{"compound": "Ba2SrZn2", "space_group": "Cmmm", "method": "DFT-r2SCAN", "states at Fermi level [per eV per atom]": 0.73, "unenhanced Sommerfeld coefficient [mJ/(mol K²)]": 8.55}
{"compound": "AgRh₂Sr₄", "space_group": "Cm", "method": "DFT-r2SCAN", "states at Fermi level [per eV per atom]": 0.53, "unenhanced Sommerfeld coefficient [mJ/(mol K²)]": 8.75}
{"compound": "Sr₁₃Ba₂", "space_group": "P1̄", "method": "DFT-r2SCAN", "states at Fermi level [per eV per atom]": 0.23, "unenhanced Sommerfeld coefficient [mJ/(mol K²)]": 8.1}
{"compound": "Zn₂CaBa₃", "space_group": "P4/mmm", "method": "DFT-r2SCAN", "states at Fermi level [per eV per atom]": 0.81, "unenhanced Sommerfeld coefficient [mJ/(mol K²)]": 11.52}
{"compound": "CdMgBa₄", "space_group": "P4/mmm", "method": "DFT-r2SCAN", "states at Fermi level [per eV per atom]": 0.85, "unenhanced Sommerfeld coefficient [mJ/(mol K²)]": 12.06}
{"compound": "Y3RuSi3", "space_group": "C2/m", "method": "DFT-r2SCAN", "states at Fermi level [per eV per atom]": 0.46, "unenhanced Sommerfeld coefficient [mJ/(mol K²)]": 7.49}
{"compound": "AlAu₆Ba₁₂", "space_group": "Im3̄", "method": "DFT-r2SCAN", "states at Fermi level [per eV per atom]": 0.76, "unenhanced Sommerfeld coefficient [mJ/(mol K²)]": 34.0}
{"compound": "Ba2Cu2Si", "space_group": "R-3m", "method": "r2SCAN+rVV10", "states at Fermi level [per eV per atom]": 0.29, "unenhanced Sommerfeld coefficient [mJ/(mol K²)]": 3.45}
{"compound": "Sr4Zn3", "space_group": "R-3m", "method": "DFT-r2SCAN", "states at Fermi level [per eV per atom]": 0.62, "unenhanced Sommerfeld coefficient [mJ/(mol K²)]": 10.29}
{"compound": "BaSr3Zn2", "space_group": "C2/m", "method": "DFT-r2SCAN", "states at Fermi level [per eV per atom]": 0.69, "unenhanced Sommerfeld coefficient [mJ/(mol K²)]": 9.78}
{"compound": "lead molybdenum sulfide (PbMo₆S₈)", "space_group": "R3̄", "method": "DFT-r2SCAN", "states at Fermi level [per eV per atom]": 0.38, "unenhanced Sommerfeld coefficient [mJ/(mol K²)]": 13.7, "measured": "Sommerfeld coefficient = 105 mJ/(mol K²) (Chevrel phase)"}
{"compound": "Zr₄CS", "space_group": "C2/m", "method": "DFT-r2SCAN", "states at Fermi level [per eV per atom]": 0.41, "unenhanced Sommerfeld coefficient [mJ/(mol K²)]": 5.76}